CdAlGaS₄ [C2]
functional: SevenNet-0 (machine-learned potential)
energy of mixing from CdGa2S4 and CdAl2S4 in the I-4 structure: 0.654 meV/atom